With r²SCAN with HSE06 band edges, we obtain for N on Se's site in CaGa2Se4 in Fddd (site 32h at 0.0 0.09 0.25) (remark: further charges may be stable) a 0–0 transition energy for electron capture starting from charge state 0 of 2.31 eV, a Franck–Condon relaxation energy on electron trapping by the 0 charge state of 0.70 eV, an average phonon energy for electron capture in charge state 0 of 24 meV, a lower limit of the Huang-Rhys parameter for electron capture at q = 0 of 29.3, a classical electron capture barrier ΔEb (initial charge 0) of 0.92 eV and a PL band maximum ħω_max for radiative capture of a CBM electron in charge state 0 of 1.61 eV.
With r²SCAN+rVV10, we obtain for a random alloy of CuIn0.75Al0.25Te2 in I-42d a mixing energy per atom (ΔE_mix) of 2.8 meV per atom, an interaction parameter of mixing Ω_mix of 0.060 eV per shared site, a density of 5.87 g cm⁻³ and a V/V_Vegard − 1 of 0.0 %.
With r²SCAN with HSE06 band edges, we obtain for F_i in rhombohedral InF3 in R-3c (in the growth regime where the defect forms most readily) a defect formation energy at the valence band maximum (q = +1) of 0.53 eV, a defect formation energy at the valence band maximum (q = 0) of 1.94 eV and a defect formation energy at the valence band maximum (q = -1) of 4.59 eV.
Calculations on V_Al⁰ in cubic Ti3AlN4 in Pm-3m (under aluminum-rich conditions) with r2SCAN meta-GGA yield a formation energy of -1.24 eV.
With r2SCAN meta-GGA, we obtain for the orthorhombic In4PtIrBa2 (100) surface in Amm2 (terminated by half a plane of In, with In and BaIr beneath and, on the other side, terminated by half a plane of In, with BaPt beneath) a mean surface energy γ of 0.86 J m-2 and an isotropic part of the mean tensile surface stress of 0.5 N/m.
With HSE06 hybrid DFT, we obtain for the monoclinic Ca5GeSe6 (131) surface in C2/m (Ca5GeSe6-terminated, with Ca5GeSe6 beneath, from the bulk band edges) an ionization potential (IP) of 5.03 eV.
With r²SCAN+rVV10 with HSE06 band edges, we obtain for Li_Hg in cubic Hg3MgTe4 in P-43m a (0/-) thermodynamic transition level above the valence band edge of 0.03 eV and a (0/-) thermodynamic transition level below the conduction band edge of 0.74 eV.
Calculations on Eu_K in rhombohedral BeK4P2 in R-3m (6c site (0, 0, 0.21), most favorable growth conditions for this defect) with r²SCAN+rVV10 with HSE06 band edges (remark: further charges may be stable) yield a defect formation energy at the valence band maximum (q = +2) of -0.67 eV and a defect formation energy at the valence band maximum (q = +1) of -0.57 eV.
Calculations on O vacancy in CaAl2O4 in P21/m (site 2e at 0.64 0.25 0.07) with r²SCAN with HSE06 band edges (remark: further charges may be stable) yield a FWHM at room temperature of the luminescence from hole capture by a centre of charge +1 of 0.85 eV.
With r²SCAN+rVV10, we obtain for a self-trapped electron polaron in rhombohedral ScSb3Te6 in R-3m (remark: no self-trapped carrier was found) an energy gain upon self-trapping of 0.00 eV.
Calculations on S_i in trigonal Mg2TeS in P3m1 with HSE06 hybrid DFT (remark: further charges may be stable) yield a (0/2-) thermodynamic transition level above the valence band edge of 1.32 eV and a (0/2-) thermodynamic transition level below the conduction band edge of 1.08 eV.
Calculations on a (100)-oriented surface of frohbergite (FeTe2) (terminated by half a plane of Fe, with Te beneath, from the bulk band edges) with HSE06 hybrid DFT yield an ionization potential (IP) of 4.52 eV.
With r²SCAN with HSE06 band edges, we obtain for Sn_i in β-SnB4O7 (in the growth regime where the defect forms most readily) (remark: further charges may be stable) a formation energy for EF in the middle of the band gap of 7.09 eV.
Calculations on the monoclinic TiZr3Pb4O12 (010) surface in Cm (terminated by half a plane of Pb2Zr2O2, with O beneath) with r2SCAN meta-GGA yield a specific surface energy of 1.14 J m-2.
With r²SCAN+U, we obtain for the orthorhombic Mn2Ca4O7 (100) surface in Cmce (terminated by 2 O, with 2 Ca beneath) an on-site magnetic moment μ of the outermost Mn atoms of 3.09 Bohr magnetons.
Calculations on the orthorhombic Ti2Sr2O5 (110) surface in Imma (SrO-terminated, with TiO2 beneath) with r2SCAN meta-GGA yield a WF of 1.90 eV.
Calculations on the wurtzite-derived Mg2PN3 (010) surface (N-terminated, with Mg2P beneath, from the bulk band edges) with HSE06 hybrid DFT yield an ionization potential (IP) of 5.45 eV.
Calculations on F on O's site next to Sc on Hf's site in monoclinic HfO2 in P21/c with HSE06 hybrid DFT (remark: at or just beyond a band edge in HSE06) yield a (-/2-) thermodynamic transition level above the valence band edge of 5.83 eV and a (-/2-) thermodynamic transition level below the conduction band edge of -0.14 eV.
With r²SCAN+rVV10, we obtain for the orthorhombic Mg2BaSe3 (011) surface in Immm (terminated by half a plane of Ba, with Se beneath) a specific surface energy of 0.59 J m-2.
Calculations on the (001) surface of Ca2GaMoO6 in P21/c (ending in half a plane of Ca2O2 over 2 O) with r²SCAN+U yield a height of occupied surface states above the valence-band maximum (VBM) of 0.15 eV and a mean in-plane tensile surface stress of 0.0 N/m.
With HSE06 hybrid DFT, we obtain for the monoclinic Sn2Ba3P4 (10-1) surface in P2_1/c (Sn-terminated, with P beneath, from the bulk band edges) an ionization potential (IP) of 4.01 eV.
With DD-RSH-CAM, we obtain for Co_Cd in trigonal Cd2Na14O9 in P-3 (remark: further charges may be stable) a (3+/+) thermodynamic transition level above the valence band edge of 0.54 eV, a (3+/+) thermodynamic transition level below the conduction band edge of 4.32 eV, a (+/0) thermodynamic transition level above the valence band edge of 2.83 eV and a (+/0) thermodynamic transition level below the conduction band edge of 2.04 eV.
Calculations on the orthorhombic InBi2S4 (100) surface in Pbam (Bi-terminated, with S, S and In beneath) with r2SCAN meta-GGA yield a shift of the outer Bi atoms toward the vacuum, relative to the slab midplane of -0.02 Å.
Calculations on Nb_Hf in monoclinic Hf2BaO5 in C2/m (Wyckoff 4i, at 0.46 0 0.29 in direct coordinates) with r²SCAN with HSE06 band edges yield a no. of unpaired e⁻ (charge +1) of 0.00, a no. of unpaired e⁻ (charge 0) of 1 and a no. of unpaired e⁻ (charge -1) of 0.00.
Calculations on a random alloy of La2Sb0.25Bi0.75 in I4/mmm with r²SCAN+rVV10 yield an average La–Sb nearest-neighbor distance of 3.39 Å and an average La–Bi nearest-neighbor distance of 3.42 Å.
Calculations on the hexagonal CuLuO2 (11-20) surface in P6_3/mmc (CuLuO2-terminated, with CuLuO2 beneath) with r2SCAN meta-GGA yield a specific surface energy of 1.21 J m-2.
With r²SCAN+rVV10, we obtain for monoclinic TaTlOBr4 in C2 a minimum Ta–O interatomic distance of 1.85 Å, a minimum Ta–Br interatomic distance of 2.54 Å and a minimum Tl–Br interatomic distance of 3.31 Å.
Calculations on the N_O-H_i complex in anatase TiO2 with HSE06 hybrid DFT (remark: the host may rearrange around N_O–H_i(+8); N_O–H_i(+8) may not be converged) yield a metastable (8+/7+) thermodynamic transition level above the valence band edge of 1.76 eV and a metastable (8+/7+) thermodynamic transition level below the conduction band edge of 1.89 eV.
Calculations on the orthorhombic SnAu2BaS4 (010) surface in C222_1 (Ba-terminated, with 2 S beneath) with r²SCAN+rVV10 yield a mean in-plane tensile surface stress of 0.3 N/m.
With r²SCAN+U, we obtain for a random solid solution of (FexTi1−x)2O3 (x = 0.25) in R-3c an average sphere-integrated spin moment magnitude per Ti atom of 0.42 Bohr magnetons and an average sphere-integrated spin moment magnitude per Fe atom of 3.40 Bohr magnetons.
Calculations on B and Si on each other's sites in Fe5SiB2 in I4/mcm (charge: 0) with r2SCAN meta-GGA yield a formation energy of a close antisite pair of 1.48 eV.
With r²SCAN with HSE06 band edges, we obtain for Ce_In in tetragonal AlInP2 in P-4m2 a free-to-bound emission linewidth at room temperature (electron capture in charge state +1) of 0.22 eV.